First-principles data

crystal  case  theory  remark  binding energy of occupied level 17 (counted from the highest, with levels of like energy grouped) [eV]
gaseous Si(CF3)Cl3  name: trichloro(trifluoromethyl)silane  G0W0@ωB97X-D3(BJ)//ωB97X-D3(BJ)  not checked against measurements  40.9